Computed values

compound & space group & system & functional & remark & result \\
\hline
product complex (PC) for the ligand exchange HfF$_{4}$(g) + SiH$_{2}$Cl$_{2}$(g) → HfHF$_{3}$(g) + SiHCl$_{2}$F(g) & - & spin-zero state & ωB97X-D3(BJ) & - & ΔS with respect to the free reactants at 298 K and 1 bar -140.4 J/(mol K); net Hirshfeld charge on the first reactant moiety -0.09 e \\
the reaction OSiO* → SiO* + O* on Ir(211) & - & - & RPBE//rev-vdW-DF2 & not checked against measurements & reaction energy E$_{rxn}$, non-interacting separate adsorbates -0.26 eV \\
bare Mo(110) surface & - & MoCl5 adsorbed on a full inhibitor layer of ethanol (bound by EtOH → C2H5O* + ½ H2; 5.9 per nm²), less one molecule per cell,, A = 1.54 nm² per cell & r2SCAN+rVV10 & not checked against measurements; the inhibitors move aside, over an unknown barrier; the reference layer relaxed to a lower form & energy change on adsorption of the intact molecule (negative if bound) -5.56 eV \\
a-InGaZnO$_{4}$ & - & O atom (neighbours Ga at 1.84 Å (which has 4 O), Zn at 1.93 Å (4 O), Zn at 2.05 Å (4 O); 2.95 Å from the defect) at an O vacancy (charge 0; the missing O was bonded to 1 Ga and 3 Zn; nearest metals Zn at 1.7 Å, Zn at 1.8 Å, Ga at 1.8 Å, Zn at 2.6 Å and In at 3.4 Å) & HSE06 on r2SCAN geometries & such values missed their lab check; a learned potential made the glass & C_Q (e²qQ/h) of ¹⁷O -3.37 MHz; electric-field-gradient (EFG) asymmetry η 0.71 \\
amorphous In-Ga-Zn-O (In:Ga:Zn = 3:1:2) & - & O atom (bonded to 2 In and 1 Ga at 1.84 to 2.16 Å), defect-free quenched configuration #4 & r2SCAN with semicore states & such values missed their lab check; a learned potential made the glass & C_Q (e²qQ/h) of ¹⁷O 6.13 MHz \\
an isolated pair of neutral He and Ni atoms & - & lowest electronic state found & scalar-relativistic r2SCAN & - & HOMO eigenvalue at an interatomic distance of 0.25 Å -5.83 eV; HOMO eigenvalue at an interatomic distance of 0.3 Å -5.92 eV; HOMO eigenvalue at an interatomic distance of 0.35 Å -6.05 eV; HOMO eigenvalue at an interatomic distance of 0.4 Å -6.19 eV; HOMO eigenvalue at an interatomic distance of 0.45 Å -5.96 eV; HOMO eigenvalue at an interatomic distance of 0.5 Å -5.75 eV \\
OH-terminated amorphous TiO$_{2}$ (4.1 OH nm⁻²) & - & reaction [C4H9O3P]H* + MoCl5 → [C4H9O3P]MoCl4* + HCl at a full inhibitor layer of butylphosphonic acid (bound by BuPO3H2 + OH* → PC4H10O3* + H2O; 3.4 per nm²), A = 1.46 nm², P = 10 Pa & transition-state theory on r2SCAN+rVV10 & not checked against measurements; from a constrained structure, not a true saddle; one patch of a glass that a learned potential made; the products lie above the transition state; with estimated vibrations & E$_{a}$(from adsorbed state, 400 °C) in the Arrhenius rate law 0.44 eV; log10 of the prefactor of the reaction from the adsorbed state in s⁻¹ at 400 °C 11.2; common logarithm of the forward reaction rate coefficient (per second, from the adsorbed state) at 400 °C 7.9; lg of the reactive collision probability at the surface at 400 °C -5.0 \\
the gas-phase dissociative ionization e⁻ + Si(OH)(OEt) → Si(OH)⁺ + OEt + 2 e⁻ & - & - & r2SCAN-D4//ωB97X-D3(BJ) & not checked against measurements; a structure keeps a stray imaginary mode & 0 K thermochemical threshold energy 11.35 eV \\
elemental silicon & - & complex formed by substitutional boron and an iron interstitial, charge +1, spin 2, about Cs symmetry, nucleus: Fe with 1 B at 2.17 Å and 9 Si at 2.44 to 2.87 Å, part of the defect and with the most spin & r2SCAN on HSE06 geometries & transition-metal guests' couplings missed their lab check; the orbital term is left out, and may be large & isotropic ⁵⁷Fe hyperfine coupling constant A$_{iso}$ -7.99 MHz; b(⁵⁷Fe) in A∥ = a + 2b 1.48 MHz \\
(111) SrTiO$_{3}$/SrZrO$_{3}$ perovskite SL & - & 1/3 cation-layer stacking, stress-free, P21/c symmetry, a$_{pc}$ ≤ b$_{pc}$ ≤ c$_{pc}$ & DFT (LDA) & not checked against measurements & cell length a 3.998 Å; lattice constant b 4.012 Å; lattice parameter c 4.012 Å; cell volume per formula unit 64.35 Å3; mean metal–anion–metal bridging angle between octahedra 157.2 degrees; maximum deviation of the cell angles from 90° 0.2 degrees \\
amorphous SiO$_{2}$ with a surface OH density of 4.1 nm⁻² & - & intact adsorbed SiMe3(NHSiMe3), θ = 0.69 nm⁻² & r2SCAN on r2SCAN+rVV10 geometries & one small patch, and a learned potential made the glass; the surface is metastable, as it has a lower form & ΔVL on adsorption with respect to the adsorbate-free substrate -0.27 eV \\
NiAl & Pm-3m & Ru on Al's site & DFT (PBEsol) & not checked against measurements & ΔE$_{f}$ relative to the most stable Ru site (Ni-rich limit set by E$_{f}$ = 0 for a native defect) 0.79 eV; ΔE$_{f}$ relative to the most stable Ru site (Al-rich limit set by E$_{f}$ = 0 for a native defect) 2.79 eV; formation energy relative to the most stable Ru site, at the midpoint of the chemical potential range 1.79 eV \\
surface-bound SiF$_{4}$ on silicon-terminated tetragonal MoSi$_{2}$(112) & - & - & detailed balance with unit sticking on optB88-vdW//rev-vdW-DF2 & the same calculation in rev-vdW-DF2 missed its lab check on binding energies & log10(k$_{des}$/s⁻¹) at 200 °C 12.3; log10(k$_{des}$/s⁻¹) at 300 °C 12.6; log10(k$_{des}$/s⁻¹) at 400 °C 12.8 \\
ordered Hf$_{0.5}$Zr$_{0.5}$O$_{2}$ & Pc & gold replacing hafnium, polar orthorhombic phase, Hf and Zr in alternate (001) planes, charge +1, atom: O with 1 Hf at 2.02 Å and 2 Zr at 2.02 to 2.14 Å, 2.9 Å from the defect & DFT (r2SCAN) & - & O Bader charge q (ground state) -1.26 e; Bader charge difference Δq of O (defective minus pristine crystal) 0.08 e \\
indium monoarsenide & - & magnesium replacing indium, defect charge of -1 & DFT (r2SCAN) & the host's gap nearly or wholly closes in this functional & force constant k of the Mg–As stretch (4 nearest As atoms) 4.0 eV/Å² \\
dissociative electron capture by gaseous CuFCl to give CuF⁻ and atomic chlorine & - & - & r2SCAN-D4//ωB97X-D3(BJ) & not checked against measurements; an electronic state is unsure & 0 K thermochemical threshold energy 1.87 eV \\
the aqueous cleavage of the Si-O bond of Si(OH)2F-OSiH3 (a cluster model of SiO2) by water (helped by H3PO4) & - & 3 further explicit waters, etchant at 1 mol/L, associative path & ωB97M-V/C-PCM//B3LYP-D4 & this method missed its lab check; a structure keeps a stray imaginary mode & Gibbs free energy change for forming the third intermediate (adduct) from the isolated reactants at 25 °C 43.0 kJ/mol \\
the reaction cyclo[CCH(O)CH2CH2CCHCH2CH2]* → cyclo[CCH(O)CH2CH2CCHCH2CH]* + H* on Rh(111) & - & - & optB88-vdW//rev-vdW-DF2 & not checked against measurements & reaction energy E$_{rxn}$, non-interacting separate adsorbates -0.34 eV \\
single gas-phase pair of neutral Tc and Au atoms & - & lowest-energy state found, classical scattering from the repulsive branch, as a function of c.m. collision energy & scalar-relativistic MP2 & not checked against measurements & elastic momentum-transfer cross section Q$_{m}$ at 100 eV 5.19 Å² \\
polar orthorhombic (Pca21) ZrO2 with Sc on 6.25% of the cation sites and compensating vacancies on 1.56% of the O sites & - & (111) film at 0% biaxial strain, one quasi-random Zr30Sc2O63 cell, uniform polarization reversal with oxygen crossing the cation planes, through Pbcm & DFT (PBEsol) & not checked against measurements & energy barrier for polarization reversal 137.2 meV per formula unit; E$_{reversed}$ − E$_{initial}$ (dopants fixed in place) 1.5 meV per formula unit; P$_{s}$ along c (ΔP/2) 66.2 μC/cm² \\
gallium mononitride & - & rhodium replacing gallium, total magnetization (μB): 2 for q = 0, 3 for q = -1 & HISS & such values missed their lab check & vertical emission energy for radiative electron capture at charge state 0 1.16 eV; optical ionization energy (vertical) for electron detrapping from charge -1 2.62 eV; vertical emission energy for radiative capture of a hole by the defect in charge state -1 1.44 eV; optical ionization energy (vertical) for hole detrapping from charge 0 2.90 eV \\
amorphous In-Ga-Zn-O (In:Ga:Zn = 1:4:1) & - & O atom (bonded to 1 In, 1 Ga and 2 Zn at 1.88 to 2.14 Å), defect-free quenched configuration #1 & DFT (r2SCAN) & such values missed their lab check; a learned potential made the glass & C_Q (e²qQ/h) of ¹⁷O -1.11 MHz; electric-field-gradient (EFG) asymmetry η 0.54 \\
lanthanum interstitial in amorphous Ta$_{50}$Si$_{20}$N$_{30}$ & - & optimized from starting points in the largest free-volume pockets, avg. over sites & PBEsol on r2SCAN geometries & the same calculation in r2SCAN missed its lab check; a learned potential made the glass; some hops end in hardly any well; single hops understate the barrier to diffusion & smallest single-jump activation barrier 1.32 eV; E$_{sol}$(TS) of the lowest-barrier hop, ref. bulk La 2.20 eV \\
polar tetragonal (P4mm) BaTiO$_{3}$(001) slab between the (001) faces of two short-circuited platinum electrodes & - & 17 cation layers, TiO$_{2}$-terminated, -2% biaxial strain, fcc Pt strained to match the film, abrupt interfaces, single domain & TASK on r2SCAN+rVV10 geometries & not checked against measurements; sensitive to the k-mesh; carriers spilled into the film in r2SCAN+rVV10, so barriers and fields reflect a pinned band edge, not the interface & through-thickness electric field in the film (positive along P, negative against it) -2.8 MV/cm \\